{"compound": "Ag2Ba4O7", "space_group": "P21/c", "method": "r²SCAN+U", "calculated E_g^dir [eV]": 1.45}